{"formula": "substitutional Pd at a site 2.2 Å below the Ir(111) surface", "xc": "rev-vdW-DF2", "height of Pd above the clean surface's top atoms [Å]": -2.19, "displacement of Pd from the lattice site [Å]": 0.01, "distance from Pd to the nearest Ir [Å]": 2.73, "Bader charge of Pd [e]": 0.05, "largest displacement of a host atom [Å]": 0.05}
{"formula": "substitutional Pd at the Si site 4.9 Å below the Ni/Si-terminated NiSi(111) surface", "case": "axes b < a < c", "xc": "rev-vdW-DF2", "height of Pd above the clean surface's top atoms [Å]": -4.73, "displacement of Pd from the lattice site [Å]": 0.24, "distance from Pd to the nearest Si [Å]": 2.48, "distance from Pd to the nearest Ni [Å]": 2.52, "Bader charge of Pd [e]": -0.38, "largest displacement of a host atom [Å]": 0.45}